Simulation summary

Q: What does TASK give for oxygen vacancy (V_O) close to the interface between amorphous HfO2 and amorphous Al2O3 (3.1 Å deep in the a-Al2O3 layer measured from interface 2, bonded to 3 Al) (remark: one site in one model; shallow levels aren't counted; the defect moves or rebonds away from this site; a lower structure may be missing)?
A: The q(E_F = E_VBM), a-HfO2 is 2 e and the stable charge state with the Fermi level at the conduction band minimum of a-HfO2 is 0.00 e.

Q: What does TASK give for O vacancy with added F near the amorphous HfO2/amorphous SiO2 interface (a-HfO2 side of interface 1, d = 0.3 Å) (remark: one site in one model; shallow levels aren't counted; its depth differs with its charge)?
A: The q(E_F = E_VBM), a-HfO2 is 1 e and the stable charge state with the Fermi level at the conduction band minimum of a-HfO2 is -1 e.